FeIr2Cu (R-3m) by r²SCAN → theoretical band gap with SOC 0.00 eV
RbYbInTe3 (#63) by r²SCAN+rVV10 → theoretical band gap with SOC 0.00 eV
Ca2ScHfSb4 (P2/m) by r²SCAN+rVV10 → theoretical band gap with SOC 0.00 eV
Zr4PtZn (I422) by r²SCAN → theoretical band gap with SOC 0.00 eV